According to DFT-r2SCAN, a Ga atom (neighbours O at 1.82, 1.87 and 1.88 Å; nearest metal Zn at 2.92 Å; 1.76 Å from the defect) with the most spin in its sphere at an O vacancy (charge +1; the missing O was bonded to 3 In and 1 Ga; nearest metals Ga at 1.8 Å, In at 2.4 Å, In at 2.5 Å, In at 2.6 Å and Zn at 3.0 Å) in amorphous In-Ga-Zn-O (In:Ga:Zn = 1:3:2) (remark: not checked against measurements; a learned potential made the glass; this method's Ga and In couplings were 30 to 70% too small in two measured radicals; the isotropic part lacks core polarization; this form is never the stable one in HSE06) has an isotropic ⁶⁹Ga hyperfine interaction A_iso of 1948 MHz, a ⁶⁹Ga hyperfine tensor principal component with the smallest absolute value of 1884 MHz, an intermediate-magnitude principal value of the ⁶⁹Ga hyperfine tensor of 1886 MHz and a ⁶⁹Ga hyperfine principal value (largest in magnitude) of 2074 MHz.
At the HSE06 on r²SCAN geometries level, a Ga atom (neighbours O at 1.81, 1.86 and 1.89 Å; nearest metal Zn at 2.54 Å; 2.2 Å from the defect) with the most spin in its sphere at an O vacancy holding one H (charge 0; as H on metal; the missing O was bonded to 1 Ga and 3 Zn; nearest metals Zn at 1.7 Å, Zn at 2.0 Å, Ga at 2.2 Å, Zn at 2.7 Å and Ga at 3.3 Å) in amorphous Ga-Zn oxide (Ga:Zn = 1:1) (remark: not checked against measurements; a learned potential made the glass; this method's Ga and In couplings were 30 to 70% too small in two measured radicals; the isotropic part lacks core polarization; this form is never the stable one in HSE06) shows an isotropic ⁶⁹Ga hyperfine interaction A_iso of 1517 MHz, a ⁶⁹Ga hyperfine tensor principal component with the smallest absolute value of 1447 MHz, an intermediate-magnitude principal value of the ⁶⁹Ga hyperfine tensor of 1455 MHz and a ⁶⁹Ga hyperfine principal value (largest in magnitude) of 1649 MHz.